Compound, Case, Theory, Remark, Result
unimolecular decomposition of InH₃(PH₃)(g) to InH₂(PH₃)(g) and H(g), -, r2SCAN-D4//ωB97X-D3(BJ), not checked against measurements, D_0 2.97 eV
Mo_4 cluster supported on bare rutile TiO₂(110), "lowest total energy among the structures sampled, no cluster-surface reaction", r2SCAN+rVV10, this method missed its lab check; depends on the slab's thickness, "island binding energy per atom with respect to well-separated adatoms (> 0 if bound) 1.38 eV; energy cost of splitting off one atom as an isolated adatom 2.55 eV; E_f/atom, referenced to the bulk metal 2.18 eV; energy released per atom on forming the adsorbed cluster from free gas-phase atoms (positive if exothermic) 3.81 eV; fragmentation energy into adsorbed clusters of 2 and 2 atoms 2.54 eV"
"surface reaction CHC_ads → C2_ads + H_ads on NiSi(111), Ni/Si termination", -, rev-vdW-DF2, this method missed its lab check; the surface itself rearranges, transition-state energy relative to the adsorbed reactant 0.98 eV
the reaction Ru(Me-amd)2(CO)* → Ru(Me-amd)(CO)* + Me-amd* on Ru/Si-terminated CsCl-type RuSi(110), "Me-amd: N,N'-dimethylacetamidinate", RPBE//rev-vdW-DF2, -, transition-state energy relative to the adsorbed reactant 0.52 eV
gas-phase reaction [InH2(OiPr)]2 → 2 InH2(OiPr), -, a collision-limit estimate on ωB97M-V//PBE0-D3(BJ), not checked against measurements, upper limit of log10 k∞ (k∞ in s⁻¹) at 200 °C -3.4; upper limit of log10 k∞ (k∞ in s⁻¹) at 300 °C 0.8; upper limit of log10 k∞ (k∞ in s⁻¹) at 400 °C 3.8
adlayer of CH₃O on the Si termination of Mo₃Si(110), slab cell with a surface area of 1.35 nm², rev-vdW-DF2, the surface itself rearranges; at best metastable in rev-vdW-DF2, work function of the adsorbate-covered surface at 12.6 per nm² 2.56 eV; average Bader charge per adsorbate at a coverage of 12.6 nm⁻² -0.80 e
gaseous MoEtCl4, name: tetrachloro(ethyl)molybdenum, ωB97X-D3(BJ), -, Mo partial atomic charge (Hirshfeld) 0.65 e; q_Hirshfeld(Et) 0.01 e; Hirshfeld q_min(Cl) -0.18 e; most positive chlorine Hirshfeld atomic charge -0.13 e; Hirshfeld N_α − N_β for the Mo atom 0.81; Hirshfeld spin population on the ethyl ligand -0.02
low-density a-InGaZnO₄ (ρ = 4.75 g/cm³), "O atom (bonded to 1 In, 2 Ga and 1 Zn; 2.89 Å from the defect) at interstitial H (charge -1; as a hydroxyl; nearest metals Ga at 2.3 Å, Zn at 2.4 Å, In at 2.6 Å, Zn at 2.9 Å and In at 3.0 Å)", LAK on r2SCAN geometries, "such values missed their lab check; a learned potential made the glass; metals trap two of the electrons, and in HSE06 such forms are almost never as stable as charge +1", ¹⁷O quadrupolar coupling constant C_Q 2.74 MHz